Calculations on Bi3SbS6 in Cmc21 with PET-MAD-S 1.6 (machine-learned potential) yield a minimum optical phonon frequency ω_min at the Γ point (imaginary modes negative) of -26.02 cm⁻¹.

Calculations on NiGeO3 in R-3 with rigid-ion Morse (force field) yield a minimum optical phonon frequency ω_min at the Γ point (imaginary modes negative) of 169.3 cm⁻¹.